DFT results

Task: estimate the HSE06 result for the (011) surface of BaMnP2O7 (P21/c) (ending in Ba over O, Mn and O, from the bulk band edges).
Answer: E_vac − E_CBM 0.3 eV

Task: estimate the r2SCAN+rVV10 result for the (110) surface plane of Fe2CsSe3 (Cmcm) (top layer Se, then Cs, from the bulk band edges).
Answer: E_vac − E_CBM 3.3 eV